{"formula": "gas-phase reaction TaMeCl4 → TaCl4 + Me", "xc": "a collision-limit estimate on ωB97M(2)//PBE0-D3(BJ)", "remark": "not checked against measurements", "log10 of an upper bound on the high-pressure rate constant in s⁻¹ (200 °C)": -7.4, "log10 of an upper bound on the high-pressure rate constant in s⁻¹ (300 °C)": -2.9, "log10 of an upper bound on the high-pressure rate constant in s⁻¹ (400 °C)": 0.2}